Relaxed structures from a DFT study of the ligand transfer F* + PCl3 → Cl* + PFCl2, which hands Cl to a top Zn atom (originally bonded to 4 F and 1 O) on fluorinated wurtzite ZnO(10-10), with 11.9 F per nm²

They can include metastable forms and reference structures, such as a clean host or a free molecule. Learned potentials proposed many of the starting structures, and made any amorphous part.

A slab (Cl3F32O48PZn64), relaxed in r2SCAN+rVV10 with the first 72 atoms held:
148
Lattice="12.232 0 0 -5.4269 10.9622 0 0 0 30" pbc="T T F"
F 7.604 2.604 6
F 3.189 5.344 6
F -1.225 8.085 6
F 6.592 10.825 6
F 5.708 0.108 6.566
F 1.293 2.848 6.566
F 9.11 5.589 6.566
F 4.696 8.329 6.566
Zn 0.763 1.065 7.164
Zn 8.58 3.806 7.164
Zn 4.166 6.546 7.164
Zn -0.249 9.287 7.164
Zn 6.806 1.475 7.353
Zn 2.391 4.216 7.353
Zn -2.023 6.957 7.353
Zn 5.794 9.697 7.353
O 2.419 0.333 7.753
O 10.237 3.073 7.753
O 5.822 5.814 7.753
O 1.407 8.554 7.753
F 8.484 0.379 7.923
F 4.069 3.119 7.923
F -0.345 5.86 7.923
F 7.472 8.6 7.923
O 11.643 0.29 8.563
Zn 10.093 1.431 8.645
O 7.228 3.031 8.563
Zn 5.678 4.171 8.645
O 2.813 5.771 8.563
Zn 1.264 6.912 8.645
O -1.601 8.512 8.563
Zn -3.151 9.652 8.645
Zn 3.641 1.34 8.679
Zn -0.774 4.081 8.679
Zn 7.043 6.822 8.679
Zn 2.629 9.562 8.679
F 5.519 0.695 8.988
F 1.105 3.436 8.988
F 8.922 6.176 8.988
F 4.507 8.917 8.988
Zn 12.2 0.006 10.413
Zn 7.785 2.747 10.413
Zn 3.371 5.487 10.413
Zn -1.044 8.228 10.413
O 9.46 1.704 10.505
O 5.045 4.444 10.505
O 0.63 7.185 10.505
O -3.784 9.925 10.505
O 3.331 1.725 10.573
O -1.083 4.466 10.573
O 6.734 7.206 10.573
O 2.319 9.947 10.573
Zn 6.114 0.017 10.766
Zn 1.699 2.757 10.766
Zn -2.716 5.498 10.766
Zn 5.102 8.238 10.766
Zn 9.171 0.023 11.44
Zn 10.832 2.724 11.447
Zn 4.756 2.763 11.44
Zn 0.342 5.504 11.44
Zn 6.417 5.465 11.447
Zn -4.073 8.244 11.44
Zn 2.002 8.205 11.447
Zn -2.412 10.946 11.447
O 0.27 1.677 11.48
O 6.446 1.766 11.519
O 8.087 4.417 11.48
O 2.031 4.507 11.519
O -2.384 7.247 11.519
O 3.673 7.158 11.48
O -0.742 9.898 11.48
O 5.433 9.988 11.519
O 2.488 0.29 13.336
O 8.661 0.387 13.311
Zn 0.803 1.316 13.336
O 10.299 3.038 13.339
O 4.253 3.136 13.307
Zn 8.611 4.064 13.347
O 5.882 5.782 13.343
O -0.153 5.871 13.32
O 7.655 8.608 13.308
Zn -0.209 9.539 13.343
Zn 6.987 1.41 13.376
Zn 2.576 4.164 13.377
Zn 4.194 6.817 13.352
Zn -1.838 6.881 13.374
O 1.471 8.504 13.354
Zn 5.977 9.628 13.373
Zn 3.927 1.375 14.026
Zn -0.49 4.112 14.046
Zn 7.319 6.859 14.056
Zn 2.888 9.604 14.071
O 5.555 0.331 14.207
O 1.145 3.069 14.186
O 8.954 5.815 14.208
O 4.534 8.575 14.204
O 11.677 0.336 14.325
O 7.258 3.074 14.34
O 2.846 5.824 14.343
O -1.556 8.546 14.335
Zn 10.002 1.369 14.408
Zn 5.582 4.117 14.424
Zn -3.232 9.582 14.41
Zn 1.165 6.852 14.467
F 3.351 2.013 15.817
F -1.091 4.756 15.835
F 6.711 7.54 15.831
F 2.284 10.253 15.86
Zn 1.466 2.658 16.067
Zn 9.259 5.428 16.101
Zn 4.83 8.216 16.101
Zn 0.408 10.918 16.104
Zn 0.094 0.07 16.173
Zn 7.891 2.787 16.192
Zn 3.484 5.559 16.208
Zn -0.952 8.261 16.199
O -3.791 9.888 16.247
O 9.458 1.664 16.259
O 5.031 4.408 16.274
O 0.594 7.122 16.335
F 1.896 4.428 16.794
F -2.612 7.237 16.816
F 6.269 1.73 16.881
F 5.319 9.965 16.886
O 3.607 7.229 17.035
O 0.24 1.717 17.055
O 8.057 4.435 17.07
O -0.811 9.924 17.064
Zn 7.982 8.342 17.45
Zn 9.096 0.137 17.472
Zn 4.606 2.847 17.463
Zn 0.247 5.51 17.466
Zn 10.824 2.463 17.643
Zn 6.401 5.168 17.658
Zn 1.977 7.909 17.744
Zn -2.466 10.677 17.655
F 3.476 1.508 18.252
F -0.921 4.23 18.281
F 6.935 6.946 18.263
F 2.706 9.713 18.311
F 9.868 1.285 18.835
F 5.45 3.94 18.822
F 1.431 6.275 18.779
F -3.519 9.524 18.809
Cl -1.309 7.459 19.711
P 0.369 8.633 19.668
Cl -0.361 10.466 20.173
Cl 1.313 8.113 21.383

A slab (Cl3F32O48PZn64), relaxed in r2SCAN+rVV10 with the first 72 atoms held:
148
Lattice="12.232 0 0 -5.4269 10.9622 0 0 0 30" pbc="T T F"
F 7.604 2.604 6
F 3.189 5.344 6
F -1.225 8.085 6
F 6.592 10.825 6
F 5.708 0.108 6.566
F 1.293 2.848 6.566
F 9.11 5.589 6.566
F 4.696 8.329 6.566
Zn 0.763 1.065 7.164
Zn 8.58 3.806 7.164
Zn 4.166 6.546 7.164
Zn -0.249 9.287 7.164
Zn 6.806 1.475 7.353
Zn 2.391 4.216 7.353
Zn -2.023 6.957 7.353
Zn 5.794 9.697 7.353
O 2.419 0.333 7.753
O 10.237 3.073 7.753
O 5.822 5.814 7.753
O 1.407 8.554 7.753
F 8.484 0.379 7.923
F 4.069 3.119 7.923
F -0.345 5.86 7.923
F 7.472 8.6 7.923
O 11.643 0.29 8.563
Zn 10.093 1.431 8.645
O 7.228 3.031 8.563
Zn 5.678 4.171 8.645
O 2.813 5.771 8.563
Zn 1.264 6.912 8.645
O -1.601 8.512 8.563
Zn -3.151 9.652 8.645
Zn 3.641 1.34 8.679
Zn -0.774 4.081 8.679
Zn 7.043 6.822 8.679
Zn 2.629 9.562 8.679
F 5.519 0.695 8.988
F 1.105 3.436 8.988
F 8.922 6.176 8.988
F 4.507 8.917 8.988
Zn 12.2 0.006 10.413
Zn 7.785 2.747 10.413
Zn 3.371 5.487 10.413
Zn -1.044 8.228 10.413
O 9.46 1.704 10.505
O 5.045 4.444 10.505
O 0.63 7.185 10.505
O -3.784 9.925 10.505
O 3.331 1.725 10.573
O -1.083 4.466 10.573
O 6.734 7.206 10.573
O 2.319 9.947 10.573
Zn 6.114 0.017 10.766
Zn 1.699 2.757 10.766
Zn -2.716 5.498 10.766
Zn 5.102 8.238 10.766
Zn 9.171 0.023 11.44
Zn 10.832 2.724 11.447
Zn 4.756 2.763 11.44
Zn 0.342 5.504 11.44
Zn 6.417 5.465 11.447
Zn -4.073 8.244 11.44
Zn 2.002 8.205 11.447
Zn -2.412 10.946 11.447
O 0.27 1.677 11.48
O 6.446 1.766 11.519
O 8.087 4.417 11.48
O 2.031 4.507 11.519
O -2.384 7.247 11.519
O 3.673 7.158 11.48
O -0.742 9.898 11.48
O 5.433 9.988 11.519
O 2.48 0.292 13.34
O 8.662 0.386 13.309
Zn 0.797 1.328 13.345
O 10.305 3.039 13.348
O 4.242 3.13 13.308
Zn 8.616 4.062 13.346
O 5.88 5.77 13.341
O -0.152 5.87 13.32
Zn 4.19 6.8 13.348
O 7.661 8.611 13.3
Zn -0.205 9.55 13.346
Zn 6.989 1.414 13.376
Zn 2.56 4.15 13.379
Zn -1.829 6.889 13.371
O 1.473 8.509 13.352
Zn 5.984 9.629 13.365
Zn 7.331 6.848 14.015
Zn 3.911 1.377 14.05
Zn -0.506 4.129 14.081
Zn 2.91 9.594 14.051
O 5.552 0.345 14.205
O 1.127 3.077 14.216
O 8.966 5.817 14.199
O 4.549 8.56 14.19
O 11.667 0.336 14.32
O 7.268 3.074 14.346
O 2.832 5.817 14.335
O -1.549 8.549 14.338
Zn 9.992 1.37 14.419
Zn 5.583 4.101 14.419
Zn -3.229 9.578 14.412
Zn 1.159 6.855 14.462
F 3.317 2.022 15.838
F 6.777 7.526 15.795
F 2.3 10.259 15.836
F -1.092 4.835 15.861
Zn 1.429 2.69 16.11
Zn 9.25 5.466 16.101
Zn 4.903 8.165 16.071
Zn 0.419 10.943 16.102
Zn 0.081 0.027 16.154
Zn 7.909 2.821 16.21
Zn 3.46 5.516 16.19
Zn -0.932 8.299 16.205
O -3.8 9.859 16.249
O 9.439 1.647 16.273
O 5.012 4.374 16.263
O 0.618 7.16 16.333
F 1.83 4.475 16.835
F 6.299 1.74 16.895
F -2.582 7.257 16.864
F 5.266 9.95 16.86
O 3.695 7.177 17.018
O -0.823 9.972 17.039
O 0.273 1.643 17.076
O 8.02 4.491 17.056
Zn 9.013 0.066 17.45
Zn 4.615 2.828 17.478
Zn 7.981 8.325 17.478
Zn 6.345 5.199 17.632
Zn 0.188 5.594 17.556
Zn 2.051 7.902 17.631
Zn -2.486 10.688 17.632
Zn 10.831 2.332 17.66
F 6.765 7.018 18.216
F 3.513 1.482 18.281
F -0.828 4.072 18.266
F 2.493 9.678 18.273
F 9.843 1.144 18.826
F 5.433 3.964 18.82
F 1.455 6.476 18.803
F -3.488 9.507 18.811
P -1.112 6.613 19.67
Cl -3.111 6.526 20.056
Cl -0.65 8.545 20.115
Cl -0.356 5.598 21.248

A slab (Cl3F32O48PZn64), relaxed in r2SCAN+rVV10 with the first 72 atoms held:
148
Lattice="12.232 0 0 -5.4269 10.9622 0 0 0 30" pbc="T T F"
F 7.604 2.604 6
F 3.189 5.344 6
F -1.225 8.085 6
F 6.592 10.825 6
F 5.708 0.108 6.566
F 1.293 2.848 6.566
F 9.11 5.589 6.566
F 4.696 8.329 6.566
Zn 0.763 1.065 7.164
Zn 8.58 3.806 7.164
Zn 4.166 6.546 7.164
Zn -0.249 9.287 7.164
Zn 6.806 1.475 7.353
Zn 2.391 4.216 7.353
Zn -2.023 6.957 7.353
Zn 5.794 9.697 7.353
O 2.419 0.333 7.753
O 10.237 3.073 7.753
O 5.822 5.814 7.753
O 1.407 8.554 7.753
F 8.484 0.379 7.923
F 4.069 3.119 7.923
F -0.345 5.86 7.923
F 7.472 8.6 7.923
O 11.643 0.29 8.563
Zn 10.093 1.431 8.645
O 7.228 3.031 8.563
Zn 5.678 4.171 8.645
O 2.813 5.771 8.563
Zn 1.264 6.912 8.645
O -1.601 8.512 8.563
Zn -3.151 9.652 8.645
Zn 3.641 1.34 8.679
Zn -0.774 4.081 8.679
Zn 7.043 6.822 8.679
Zn 2.629 9.562 8.679
F 5.519 0.695 8.988
F 1.105 3.436 8.988
F 8.922 6.176 8.988
F 4.507 8.917 8.988
Zn 12.2 0.006 10.413
Zn 7.785 2.747 10.413
Zn 3.371 5.487 10.413
Zn -1.044 8.228 10.413
O 9.46 1.704 10.505
O 5.045 4.444 10.505
O 0.63 7.185 10.505
O -3.784 9.925 10.505
O 3.331 1.725 10.573
O -1.083 4.466 10.573
O 6.734 7.206 10.573
O 2.319 9.947 10.573
Zn 6.114 0.017 10.766
Zn 1.699 2.757 10.766
Zn -2.716 5.498 10.766
Zn 5.102 8.238 10.766
Zn 9.171 0.023 11.44
Zn 10.832 2.724 11.447
Zn 4.756 2.763 11.44
Zn 0.342 5.504 11.44
Zn 6.417 5.465 11.447
Zn -4.073 8.244 11.44
Zn 2.002 8.205 11.447
Zn -2.412 10.946 11.447
O 0.27 1.677 11.48
O 6.446 1.766 11.519
O 8.087 4.417 11.48
O 2.031 4.507 11.519
O -2.384 7.247 11.519
O 3.673 7.158 11.48
O -0.742 9.898 11.48
O 5.433 9.988 11.519
O 2.486 0.294 13.347
O 8.664 0.39 13.309
Zn 0.796 1.319 13.343
O 10.298 3.031 13.344
O 4.256 3.128 13.315
Zn 8.612 4.061 13.347
O 5.888 5.77 13.347
O -0.161 5.869 13.307
Zn 4.21 6.812 13.343
O 1.469 8.517 13.34
O 7.653 8.609 13.309
Zn -0.215 9.55 13.347
Zn 6.984 1.408 13.377
Zn 2.58 4.154 13.372
Zn -1.838 6.888 13.372
Zn 5.974 9.627 13.374
Zn -0.493 4.114 14.043
Zn 7.322 6.855 14.049
Zn 2.902 9.599 14.05
Zn 3.912 1.382 14.067
O 5.548 0.34 14.215
O 1.143 3.075 14.184
O 8.957 5.817 14.203
O 4.541 8.563 14.214
O 11.677 0.327 14.334
O 7.259 3.074 14.339
O 2.86 5.821 14.325
O -1.572 8.556 14.328
Zn 10.002 1.365 14.428
Zn 5.582 4.108 14.439
Zn 1.177 6.846 14.418
Zn -3.248 9.589 14.424
F -1.083 4.787 15.823
F 6.725 7.525 15.832
F 2.307 10.254 15.834
F 3.324 2.057 15.86
Zn 1.437 2.713 16.083
Zn 9.269 5.43 16.092
Zn 4.84 8.184 16.109
Zn 0.426 10.919 16.109
Zn 0.084 0.053 16.188
Zn 7.897 2.785 16.192
Zn 3.488 5.55 16.184
Zn -0.936 8.272 16.177
O 9.442 1.641 16.278
O 5.024 4.394 16.297
O 0.615 7.143 16.259
O -3.802 9.865 16.279
F 1.81 4.532 16.745
F 6.279 1.731 16.871
F -2.546 7.206 16.87
F 5.282 9.951 16.892
O 0.211 1.725 17.017
O 8.067 4.438 17.056
O 3.626 7.196 17.068
O -0.773 9.911 17.066
Zn 9.037 0.089 17.477
Zn 4.615 2.832 17.502
Zn 0.185 5.585 17.469
Zn 8.011 8.287 17.461
Zn 1.961 7.929 17.64
Zn 10.807 2.437 17.671
Zn 6.411 5.151 17.662
Zn -2.438 10.605 17.67
F 3.587 1.398 18.286
F -0.919 4.225 18.261
F 6.908 6.935 18.264
F 2.506 9.698 18.267
F 9.88 1.194 18.831
F 5.562 3.866 18.837
F 0.994 6.723 18.812
F -3.371 9.362 18.827
Cl 2.419 3.996 19.632
Cl 0.915 1.246 20.175
P 2.525 2.323 20.87
Cl 1.719 3.127 22.572

A slab (Cl3F32O48PZn64), relaxed in r2SCAN+rVV10 with the first 72 atoms held:
148
Lattice="12.232 0 0 -5.4269 10.9622 0 0 0 30" pbc="T T F"
F 7.604 2.604 6
F 3.189 5.344 6
F -1.225 8.085 6
F 6.592 10.825 6
F 5.708 0.108 6.566
F 1.293 2.848 6.566
F 9.11 5.589 6.566
F 4.696 8.329 6.566
Zn 0.763 1.065 7.164
Zn 8.58 3.806 7.164
Zn 4.166 6.546 7.164
Zn -0.249 9.287 7.164
Zn 6.806 1.475 7.353
Zn 2.391 4.216 7.353
Zn -2.023 6.957 7.353
Zn 5.794 9.697 7.353
O 2.419 0.333 7.753
O 10.237 3.073 7.753
O 5.822 5.814 7.753
O 1.407 8.554 7.753
F 8.484 0.379 7.923
F 4.069 3.119 7.923
F -0.345 5.86 7.923
F 7.472 8.6 7.923
O 11.643 0.29 8.563
Zn 10.093 1.431 8.645
O 7.228 3.031 8.563
Zn 5.678 4.171 8.645
O 2.813 5.771 8.563
Zn 1.264 6.912 8.645
O -1.601 8.512 8.563
Zn -3.151 9.652 8.645
Zn 3.641 1.34 8.679
Zn -0.774 4.081 8.679
Zn 7.043 6.822 8.679
Zn 2.629 9.562 8.679
F 5.519 0.695 8.988
F 1.105 3.436 8.988
F 8.922 6.176 8.988
F 4.507 8.917 8.988
Zn 12.2 0.006 10.413
Zn 7.785 2.747 10.413
Zn 3.371 5.487 10.413
Zn -1.044 8.228 10.413
O 9.46 1.704 10.505
O 5.045 4.444 10.505
O 0.63 7.185 10.505
O -3.784 9.925 10.505
O 3.331 1.725 10.573
O -1.083 4.466 10.573
O 6.734 7.206 10.573
O 2.319 9.947 10.573
Zn 6.114 0.017 10.766
Zn 1.699 2.757 10.766
Zn -2.716 5.498 10.766
Zn 5.102 8.238 10.766
Zn 9.171 0.023 11.44
Zn 10.832 2.724 11.447
Zn 4.756 2.763 11.44
Zn 0.342 5.504 11.44
Zn 6.417 5.465 11.447
Zn -4.073 8.244 11.44
Zn 2.002 8.205 11.447
Zn -2.412 10.946 11.447
O 0.27 1.677 11.48
O 6.446 1.766 11.519
O 8.087 4.417 11.48
O 2.031 4.507 11.519
O -2.384 7.247 11.519
O 3.673 7.158 11.48
O -0.742 9.898 11.48
O 5.433 9.988 11.519
O 8.663 0.382 13.309
Zn 0.804 1.32 13.343
O 10.305 3.027 13.337
O 4.243 3.127 13.311
Zn 8.621 4.058 13.338
O 5.891 5.78 13.34
O -0.161 5.876 13.312
Zn 4.202 6.802 13.345
O 1.465 8.524 13.34
O 7.667 8.603 13.322
O 2.481 0.282 13.353
Zn 6.986 1.405 13.371
Zn 2.569 4.151 13.377
Zn -1.836 6.907 13.377
Zn -0.22 9.562 13.351
Zn 5.989 9.622 13.371
Zn -0.494 4.118 14.031
Zn 7.349 6.837 14.049
Zn 3.892 1.387 14.078
Zn 2.907 9.593 14.052
O 5.542 0.358 14.206
O 1.137 3.074 14.21
O 8.985 5.799 14.198
O 4.545 8.557 14.197
O 11.687 0.327 14.336
O 7.259 3.075 14.316
O 2.839 5.82 14.334
O -1.565 8.568 14.342
Zn 10.008 1.358 14.405
Zn 5.587 4.109 14.407
Zn 1.165 6.862 14.425
Zn -3.249 9.591 14.465
F 6.744 7.49 15.832
F 2.28 10.244 15.834
F 3.271 2.026 15.864
F -1.035 4.701 15.852
Zn 5.835 0.007 16.102
Zn 1.401 2.713 16.109
Zn 9.324 5.387 16.09
Zn 4.874 8.169 16.083
Zn 0.066 0.043 16.196
O 9.43 1.657 16.242
Zn 7.899 2.82 16.168
Zn 3.469 5.537 16.186
Zn -0.932 8.316 16.211
O 5.025 4.406 16.251
O 0.627 7.177 16.279
O -3.824 9.861 16.331
F -2.517 7.18 16.774
F 5.209 9.98 16.808
F 6.326 1.751 16.888
F 1.837 4.492 16.886
O 8.01 4.486 17.003
O -0.82 9.988 17.036
O 0.189 1.707 17.075
O 3.662 7.189 17.051
Zn 8.976 0.101 17.428
Zn 4.677 2.895 17.478
Zn 0.241 5.667 17.511
Zn 8.071 8.248 17.467
Zn 6.386 5.234 17.632
Zn 2.025 7.957 17.638
Zn 10.742 2.404 17.651
Zn -2.448 10.658 17.745
F 3.717 1.522 18.323
F 6.879 6.994 18.285
F 2.494 9.719 18.286
Cl -1.204 4.415 18.718
F 9.733 1.217 18.812
F 5.444 4.056 18.834
F 1.137 6.75 18.848
F -2.976 9 18.784
P 1.395 0.411 19.585
Cl 6.532 10.216 19.723
F 0.797 1.83 19.877
Cl 2.339 0.078 21.333

A slab (Cl3F32O48PZn64), relaxed in r2SCAN+rVV10 with the first 72 atoms held:
148
Lattice="12.232 0 0 -5.4269 10.9622 0 0 0 30" pbc="T T F"
F 7.604 2.604 6
F 3.189 5.344 6
F -1.225 8.085 6
F 6.592 10.825 6
F 5.708 0.108 6.566
F 1.293 2.848 6.566
F 9.11 5.589 6.566
F 4.696 8.329 6.566
Zn 0.763 1.065 7.164
Zn 8.58 3.806 7.164
Zn 4.166 6.546 7.164
Zn -0.249 9.287 7.164
Zn 6.806 1.475 7.353
Zn 2.391 4.216 7.353
Zn -2.023 6.957 7.353
Zn 5.794 9.697 7.353
O 2.419 0.333 7.753
O 10.237 3.073 7.753
O 5.822 5.814 7.753
O 1.407 8.554 7.753
F 8.484 0.379 7.923
F 4.069 3.119 7.923
F -0.345 5.86 7.923
F 7.472 8.6 7.923
O 11.643 0.29 8.563
Zn 10.093 1.431 8.645
O 7.228 3.031 8.563
Zn 5.678 4.171 8.645
O 2.813 5.771 8.563
Zn 1.264 6.912 8.645
O -1.601 8.512 8.563
Zn -3.151 9.652 8.645
Zn 3.641 1.34 8.679
Zn -0.774 4.081 8.679
Zn 7.043 6.822 8.679
Zn 2.629 9.562 8.679
F 5.519 0.695 8.988
F 1.105 3.436 8.988
F 8.922 6.176 8.988
F 4.507 8.917 8.988
Zn 12.2 0.006 10.413
Zn 7.785 2.747 10.413
Zn 3.371 5.487 10.413
Zn -1.044 8.228 10.413
O 9.46 1.704 10.505
O 5.045 4.444 10.505
O 0.63 7.185 10.505
O -3.784 9.925 10.505
O 3.331 1.725 10.573
O -1.083 4.466 10.573
O 6.734 7.206 10.573
O 2.319 9.947 10.573
Zn 6.114 0.017 10.766
Zn 1.699 2.757 10.766
Zn -2.716 5.498 10.766
Zn 5.102 8.238 10.766
Zn 9.171 0.023 11.44
Zn 10.832 2.724 11.447
Zn 4.756 2.763 11.44
Zn 0.342 5.504 11.44
Zn 6.417 5.465 11.447
Zn -4.073 8.244 11.44
Zn 2.002 8.205 11.447
Zn -2.412 10.946 11.447
O 0.27 1.677 11.48
O 6.446 1.766 11.519
O 8.087 4.417 11.48
O 2.031 4.507 11.519
O -2.384 7.247 11.519
O 3.673 7.158 11.48
O -0.742 9.898 11.48
O 5.433 9.988 11.519
O 8.656 0.384 13.307
Zn 0.804 1.315 13.34
O 10.304 3.027 13.337
O 4.243 3.116 13.321
Zn 8.622 4.063 13.338
O 5.894 5.779 13.341
O -0.156 5.875 13.309
Zn 4.211 6.812 13.345
O 1.461 8.524 13.339
O 7.661 8.603 13.316
O 2.486 0.29 13.351
Zn 6.969 1.395 13.38
Zn 2.577 4.152 13.373
Zn -1.835 6.897 13.369
Zn -0.22 9.571 13.355
Zn 5.987 9.626 13.373
Zn -0.492 4.116 14.022
Zn 7.353 6.837 14.048
Zn 3.887 1.388 14.115
Zn 2.9 9.595 14.053
O 5.533 0.352 14.242
O 1.14 3.071 14.198
O 8.988 5.802 14.206
O 4.543 8.567 14.206
O 11.685 0.331 14.341
O 7.264 3.071 14.305
O 2.85 5.822 14.323
O -1.574 8.562 14.322
Zn 10.002 1.358 14.402
Zn 5.595 4.106 14.407
Zn 1.175 6.857 14.418
Zn -3.25 9.594 14.449
F -1.032 4.723 15.836
F 6.736 7.499 15.822
F 2.28 10.244 15.837
F 3.248 1.997 15.922
Zn 1.387 2.727 16.095
Zn 9.327 5.408 16.107
Zn 4.868 8.186 16.094
Zn 0.073 0.067 16.2
O 9.44 1.639 16.248
Zn 7.928 2.822 16.151
O 5.02 4.391 16.25
Zn 3.475 5.536 16.178
Zn -0.936 8.282 16.17
Zn 0.392 10.949 16.154
O 0.626 7.162 16.271
O -3.822 9.879 16.301
F 1.806 4.526 16.81
F -2.539 7.203 16.821
F 6.389 1.731 16.86
F 5.254 9.968 16.872
O 7.987 4.497 16.97
O 3.66 7.186 17.046
O -0.837 9.921 17.042
O 0.191 1.73 17.092
Zn 8.969 0.071 17.428
Zn 8.031 8.277 17.438
Zn 4.743 2.886 17.483
Zn 0.21 5.643 17.49
Zn 6.378 5.251 17.623
Zn 2.009 7.926 17.639
Zn 10.728 2.382 17.672
Zn -2.447 10.644 17.745
F 4.075 1.357 18.318
F 6.865 7.005 18.27
F 2.461 9.694 18.275
Cl -1.324 4.445 18.669
F 9.759 1.153 18.816
F 5.449 4.082 18.84
F 1.146 6.677 18.835
F -3.256 9.186 18.84
P 1.698 1.032 19.479
Cl 1.849 3.062 19.615
F 0.189 0.827 19.854
Cl 2.58 0.451 21.2

A slab (ClF31O48Zn64), relaxed in r2SCAN+rVV10 with the first 72 atoms held:
144
Lattice="12.232 0 0 -5.4269 10.9622 0 0 0 30" pbc="T T F"
F 7.604 2.604 6
F 3.189 5.344 6
F -1.225 8.085 6
F 6.592 10.825 6
F 5.708 0.108 6.566
F 1.293 2.848 6.566
F 9.11 5.589 6.566
F 4.696 8.329 6.566
Zn 0.763 1.065 7.164
Zn 8.58 3.806 7.164
Zn 4.166 6.546 7.164
Zn -0.249 9.287 7.164
Zn 6.806 1.475 7.353
Zn 2.391 4.216 7.353
Zn -2.023 6.957 7.353
Zn 5.794 9.697 7.353
O 2.419 0.333 7.753
O 10.237 3.073 7.753
O 5.822 5.814 7.753
O 1.407 8.554 7.753
F 8.484 0.379 7.923
F 4.069 3.119 7.923
F -0.345 5.86 7.923
F 7.472 8.6 7.923
O 11.643 0.29 8.563
Zn 10.093 1.431 8.645
O 7.228 3.031 8.563
Zn 5.678 4.171 8.645
O 2.813 5.771 8.563
Zn 1.264 6.912 8.645
O -1.601 8.512 8.563
Zn -3.151 9.652 8.645
Zn 3.641 1.34 8.679
Zn -0.774 4.081 8.679
Zn 7.043 6.822 8.679
Zn 2.629 9.562 8.679
F 5.519 0.695 8.988
F 1.105 3.436 8.988
F 8.922 6.176 8.988
F 4.507 8.917 8.988
Zn 12.2 0.006 10.413
Zn 7.785 2.747 10.413
Zn 3.371 5.487 10.413
Zn -1.044 8.228 10.413
O 9.46 1.704 10.505
O 5.045 4.444 10.505
O 0.63 7.185 10.505
O -3.784 9.925 10.505
O 3.331 1.725 10.573
O -1.083 4.466 10.573
O 6.734 7.206 10.573
O 2.319 9.947 10.573
Zn 6.114 0.017 10.766
Zn 1.699 2.757 10.766
Zn -2.716 5.498 10.766
Zn 5.102 8.238 10.766
Zn 9.171 0.023 11.44
Zn 10.832 2.724 11.447
Zn 4.756 2.763 11.44
Zn 0.342 5.504 11.44
Zn 6.417 5.465 11.447
Zn -4.073 8.244 11.44
Zn 2.002 8.205 11.447
Zn -2.412 10.946 11.447
O 0.27 1.677 11.48
O 6.446 1.766 11.519
O 8.087 4.417 11.48
O 2.031 4.507 11.519
O -2.384 7.247 11.519
O 3.673 7.158 11.48
O -0.742 9.898 11.48
O 5.433 9.988 11.519
O 2.48 0.294 13.342
O 8.663 0.386 13.309
Zn 0.796 1.328 13.347
O 10.298 3.032 13.343
O 4.248 3.129 13.308
O 5.893 5.776 13.345
O -0.164 5.872 13.31
Zn 4.206 6.803 13.344
O 1.466 8.518 13.339
O 7.658 8.603 13.311
Zn -0.216 9.553 13.347
Zn 6.985 1.406 13.373
Zn 8.614 4.069 13.351
Zn 2.572 4.151 13.375
Zn -1.842 6.892 13.376
Zn 5.984 9.629 13.372
Zn -0.504 4.12 14.05
Zn 2.907 9.593 14.043
Zn 3.908 1.381 14.057
Zn 7.341 6.844 14.056
O 5.547 0.344 14.213
O 1.134 3.083 14.206
O 8.977 5.81 14.228
O 4.545 8.56 14.197
O 11.675 0.335 14.334
O 7.258 3.071 14.327
O 2.843 5.82 14.33
O -1.567 8.559 14.335
Zn 9.996 1.366 14.422
Zn 5.585 4.107 14.423
Zn 1.167 6.854 14.42
Zn -3.246 9.591 14.424
F 3.294 2.042 15.834
F 6.744 7.534 15.825
F 2.298 10.235 15.831
F -1.056 4.754 15.856
Zn 1.418 2.721 16.103
Zn 9.299 5.432 16.137
Zn 4.866 8.181 16.086
Zn 0.423 10.933 16.107
Zn 0.082 0.063 16.188
Zn 7.885 2.805 16.188
Zn 3.471 5.546 16.185
Zn -0.933 8.294 16.19
O 9.416 1.64 16.27
O 5.002 4.388 16.262
O 0.626 7.163 16.273
O -3.801 9.884 16.273
F 6.272 1.742 16.885
F 1.843 4.497 16.885
F -2.547 7.231 16.87
F 5.269 9.959 16.861
O 7.989 4.481 17.006
O 3.653 7.199 17.048
O 0.2 1.725 17.053
O -0.785 9.941 17.067
Zn 9.007 0.067 17.449
Zn 4.601 2.841 17.475
Zn 0.236 5.649 17.506
Zn 8.016 8.318 17.472
Zn 6.354 5.198 17.649
Zn 2.01 7.951 17.643
Zn 10.762 2.375 17.673
Zn -2.443 10.658 17.664
F 3.507 1.479 18.267
F 6.898 6.971 18.259
F 2.468 9.718 18.28
Cl -1.215 4.398 18.716
F 9.846 1.118 18.828
F 5.398 3.985 18.818
F 1.125 6.736 18.843
F -3.392 9.431 18.823
